r2SCAN+D3(BJ)-ATM run on K6Au2SeS3 (R3) (remark: doubtful: it includes the strain energy of another functional's geometry) finished: enthalpy of mixing ΔH_mix from the R3̄c end members K₃AuSe₂ and K₃AuS₂ = 1.356 meV/atom
DFT-HSE06 run on ordered AlP₀.₅Sb₀.₅ (R3m, rhombohedral) finished: computed bandgap = 1.07 eV
DFT-PBEsol run on NiSi₂Ta₂ (Immm, orthorhombic) finished: heat of formation = -0.72 eV atom⁻¹
DFT-r2SCAN run on Ge₂IrSr (R3̄m, rhombohedral) finished: average volume per atom = 21.2 Å^3/atom
SevenNet-0 (machine-learned potential) run on AlAs₃Ga₇N₅ (P3m1, trigonal), -4.5% (0001) biaxial strain, out-of-plane dimension fixed (remark: without LO-TO splitting) finished: highest optical phonon frequency at Γ = 531 cm-1
DFT-HSE06 run on AlGaN₃Sc (I4mm, tetragonal) finished: average volume per atom = 9.8 Å^3/atom
vdW-DF3-opt1 run on CuMgScZn (F4̄3m, cubic) finished: heat of formation = -0.29 eV atom⁻¹
DFT-PBEsol run on O₅SeTi₆ (P6̄2m, hexagonal), (101̄0) plane strained biaxially by -2% finished: elastic strain energy = 12.32 meV/atom, mean in-plane normal stress in the tension-positive convention = -9.640 GPa
DFT-PBEsol run on F₅Rb₄Tl (I4, tetragonal) finished: average volume per atom = 21.9 Å^3/atom
DFT-r2SCAN run on CaClNSr (P3̄m1, trigonal) (remark: without LO-TO splitting) finished: highest optical phonon frequency at Γ = 488 cm-1
rVV10 run on PtSSe₃Ti (Pm, monoclinic), (100) plane strained biaxially by +1.5% finished: average volume per atom = 21.9 Å^3/atom
PET-OMat-S (machine-learned potential) run on CdSnAsSb (R3m), +4.5% uniaxial strain along [0001], other dimensions held finished: lowest zone-center optical phonon frequency (negative if imaginary) = 37.94 cm-1